Calculated properties

1. Ta$_{6}$Fe$_{7}$ μ phase, (10-11) slab, 8.2 Å film: PBEsol near-Fermi-level density of states (DOS, window half-width ≈ 0.2 eV) 1.328 states/eV per atom, spin polarization near the Fermi level -7.69 %, highest spin moment of any atom 2.112 μB
2. orthorhombic MgTbNi (space group Cmcm): PBEsol+SOC near-Fermi-level density of states (DOS, window half-width ≈ 0.2 eV) 3.086 states/eV per atom, highest spin moment of any atom 5.737 μB, max. abs. orbital moment on a single atom 1.689 μB
3. cubic MgIr$_{2}$In (space group Fm-3m), (110) slab, 11.1 Å film: optB88-vdW (remark: doubtful) near-Fermi-level density of states (DOS, window half-width ≈ 0.2 eV) 0.493 states/eV per atom
4. tetragonal FeRh$_{5}$Ga$_{4}$ (space group P4/mmm), (110) slab, 6.3 Å film: r²SCAN near-Fermi-level density of states (DOS, window half-width ≈ 0.2 eV) 0.493 states/eV per atom, spin polarization near the Fermi level -22.46 %, highest spin moment of any atom 3.522 μB